Simulation summary

With r²SCAN, we obtain for the (11-20) surface of MgCd2Zn2Te5 (R3m) (6.7 Å film) an ionization potential of 5.57 eV.

Calculations on a sheet of MgSn3O4 (I4mm) (1 layer) with PBE0@PBE (remark: doubtful) yield an electron affinity of 2.20 eV.

With EAM (force field), we obtain for the (100) surface of Fe3Ni2 (C2/m) (17.0 Å film) a surface energy of 1.94 J/m².

With GGA-PBE, we obtain for MgNi2In (I4/mmm) a density of states within about 0.4 eV of the Fermi level of 0.586 states/eV per atom.

With GGA-PBEsol, we obtain for a neutral Hf interstitial in HfAgGe (I4/mmm) (30-atom cell) a largest shift of a host atom of 3.353 Å.

Calculations on the (010) surface of VW3 (Cmmm) (11.1 Å film) with GGA-PBEsol yield a density of states within about 0.2 eV of the Fermi level of 0.768 states/eV per atom.

With revPBE+D3, we obtain for a substitutional Sn impurity at the Al site (Sn(Al)) (next to 1 Al and 3 Te) in a sheet of ordered AlTe0.5Se0.5 (1 in every 18 substituted) (remark: doubtful) a net spin moment of the cell of 1 μB.

With AM05, we obtain for the (010) surface of ZrTiO4 (P21/m) (3.8 Å film) an ionization potential of 7.38 eV.